Computed values

MACE-MPA-0 (machine-learned potential) run on Au2Ti (P6/mmm) finished: shear modulus (Hill average) = 36.40 GPa, Young's modulus (Hill average) = 100.7 GPa, elastic constant C11 = 247.6 GPa, elastic constant C12 = 173.6 GPa, elastic constant C13 = 59.41 GPa, elastic constant C33 = 239.3 GPa